First-principles data

amorphous SiO2 with 4.1 OH per nm², dicarbonyl(methylcyclopentadienyl)(nitrosyl)molybdenum adsorbed on a full inhibitor layer of acetic acid (bound by AcOH + OH* → C2H3O2* + H2O; 3.4 per nm²), 1.45 nm² cell; r²SCAN+rVV10 (remark: one patch of a glass that a learned potential made; the slab has a lower form); smallest separation between an H atom of the molecule and an O atom of an inhibitor: 2.50 Å; z(Mo, precursor) − z(top heavy atom, undisturbed layer): 0.1 Å; total Bader charge of the adsorbed molecule: 0.00 e
a-TiO2 with chemisorbed Mo(NtBu)2(NMe2) (OH: 4.1 nm⁻², bound through O, formed from Mo(NtBu)2(NMe2)2 + O-H* with HNMe2 released), reaction Mo(NtBu)2(NMe2)* + H2 → MoH(NtBu)(NHtBu)(NMe2)* (with further changes of bonds), supercell area 1.46 nm², p_gas = 10 Pa; transition-state theory on HSE06-D3(BJ)//r²SCAN+rVV10 (remark: not checked against measurements; one patch of a glass that a learned potential made; other bonds change too; the precursor's own reaction is doubtful; with estimated vibrations); log10 of the first-order rate constant for reaction of the adsorbed species, in s⁻¹, at 250 °C: 7.5
bare W(110) slab, reaction MoO2(acac)2 → C10H13MoO6* + H* (by C-H scission; MoO2(acac)2 = bis(acetylacetonato)dioxomolybdenum) at a full inhibitor layer of acetylacetone (enol) (bound by Hacac → C5H7O2* + ½ H2; 2.7 per nm²), lateral cell area: 1.48 nm²; r²SCAN+rVV10; Bader charge on the reacting W atom in the transition state: 0.28 e; Bader charge on the reacting C atom in the transition state: -0.22 e; Bader charge on the reacting H atom in the transition state: -0.21 e
amorphous MoO3 with 4.1 OH/nm² (model of the native oxide on Mo), reaction C6H11* + H2O → C6H12O + H* at a full inhibitor layer of 3-hexyne (bound by hexyne + H* → C6H11*; 2.7 per nm²), supercell area 1.46 nm², p_gas = 10 Pa; transition-state theory on rev-vdW-DF2//r²SCAN+rVV10 (remark: r2SCAN+rVV10 missed its lab check on layers' densities and losses; a higher saddle may lie on the way; an unconfirmed saddle; one patch of a glass that a learned potential made; with estimated vibrations); log10 of the first-order rate constant for reaction of the adsorbed species, in s⁻¹, at 250 °C: -4.1